DFT results

the reaction O2* → 2 O* on Ir(100) | harmonic transition-state theory on RPBE//rev-vdW-DF2 (remark: it probably has a faster way to split) | log10 of the forward rate constant in s⁻¹ (200 °C) 12.3 | log10 of the forward rate constant in s⁻¹ (300 °C) 12.5 | log10 of the forward rate constant in s⁻¹ (400 °C) 12.6 | log10 of the backward rate constant in s⁻¹ (300 °C, per site at unit coverages) -5.6 | log10 of the reaction probability per collision from the gas (300 °C) 0.0
reaction Rh(MeCp)(chd)* + H* → Rh(chd)* + MeCpH* on Rh(100), MeCpH: 1-methylcyclopentadiene, chd: 1,3-cyclohexadiene | harmonic transition-state theory on optB88-vdW//rev-vdW-DF2 (remark: the same calculation in rev-vdW-DF2 missed its lab check on barriers; an adsorbed state has a lower form, perhaps behind a barrier; the path may rise further; only an estimate, as no saddle converged) | log10 of the forward rate constant in s⁻¹ (200 °C, per site at unit coverages) 10.4 | log10 of the forward rate constant in s⁻¹ (300 °C, per site at unit coverages) 10.8 | log10 of the forward rate constant in s⁻¹ (400 °C, per site at unit coverages) 11.1